With PBE, we obtain for SbOF [Aem2] a calculated direct gap Eg^dir of 3.59 eV.
Calculations on BaZnOTe [P3m1] with HSEsol yield a calculated direct gap Eg^dir of 2.87 eV, a calculated density of 5.78 g/cc and an energy above the lowest-energy combination of other phases of 48 meV per atom.
Calculations on Rb2NiF6 [P-3m1] with r²SCAN yield a calculated direct gap Eg^dir of 2.46 eV.
With HSE06, we obtain for Na2PtCl6 [Fm-3m] a calculated direct gap Eg^dir of 2.96 eV.
With HSEsol, we obtain for RbSn2Cl5 [I4/mcm] a calculated direct gap Eg^dir of 3.78 eV, a calculated band gap in the presence of spin-orbit coupling of 3.66 eV, a calculated density of 3.66 g/cc and an energy above the lowest-energy combination of other phases of -15 meV per atom.
Calculations on Pr2(CN2)3 [C2/m] with HSE06 (remark: 4f levels left out) yield a calculated direct gap Eg^dir of 3.75 eV.
With r²SCAN, we obtain for LiCrVF6 [P312] a calculated direct gap Eg^dir of 0.75 eV.
Calculations on BaCeN2 [R-3m] with PBE yield a calculated direct gap Eg^dir of 0.34 eV.
With HSE06, we obtain for K2MoCl4 [P4/mmm] a calculated direct gap Eg^dir of 3.36 eV.
With HSE06, we obtain for Tl2InNbTe4 [I-42m] a calculated direct gap Eg^dir of 1.36 eV.
With HSE06, we obtain for K2AgTaS4 [Fddd] a calculated direct gap Eg^dir of 3.41 eV.
With HSE06, we obtain for RbNaCu4P2 [R3m] a calculated direct gap Eg^dir of 2.00 eV, a calculated density of 3.52 g/cc and an energy above the lowest-energy combination of other phases of 38 meV per atom.
When FeF3 (D0_12, R-3c) is measured, the density is 3.52 g/cm³. With HSE06, we obtain for FeF3 [Im-3] a calculated direct gap Eg^dir of 5.56 eV and a calculated density of 3.33 g/cc.
With HSE06, we obtain for Ra3BaGe2 [P21/m] a calculated direct gap Eg^dir of 0.28 eV.
With PBEsol, we obtain for Li2(IO3)2(O2) [P1] a calculated direct gap Eg^dir of 1.61 eV.
With HSE06, we obtain for TiSnO3 [R-3] a calculated direct gap Eg^dir of 3.00 eV, a calculated density of 4.17 g/cc and an energy above the lowest-energy combination of other phases of 7 meV per atom.